DFT results

crystal & system & functional & remark & result \\
\hline
α-cristobalite SiO$_{2}$(101) with a single-silanol surface concentration of 4.9 × 10¹⁴ cm⁻² & reaction O-H* + Mg(EtCp)2 → O-Mg(EtCp)* + EtCpH (first ligand exchange), lateral cell size 1.63 nm² & r2SCAN+rVV10 & - & zero-point energy correction to the activation barrier from the adsorbed state -0.11 eV; ZPE(TS) − ZPE(separated reactants) -0.02 eV; ΔE$_{ZPE}$ of reaction, separated products minus separated reactants -0.02 eV \\
otherwise clean Ge(001)-2×1 & reaction PH* → P* + H* (decomposition of an adsorbed fragment; the group's H moves to a surface Ge atom that is two bonds from its site) bridging the two atoms of one dimer (Ge and Ge), 2.56 nm² cell & r2SCAN+rVV10 & other bonds change too; the surface rearranged as it relaxed & ΔZPE‡ -0.09 eV; ZPE contribution to the reaction energy ΔE -0.02 eV \\
bare Si(111), with adatoms and rest atoms (2×2) & etch step SF4(g) → F (on 1 Si) + SF3 (on 1 Si) (SF4 breaking its S-F bond), 1.54 nm² cell & r2SCAN+rVV10 & - & zero-point correction to the activation barrier from the adsorbed state -0.01 eV; zero-point vibrational energy correction to the TS energy, with separated reactants as the zero of energy -0.01 eV; change in zero-point energy on adsorption, before reaction 0 eV; zero-point correction to ΔE$_{r}$, infinitely separated reactants to product 0.02 eV \\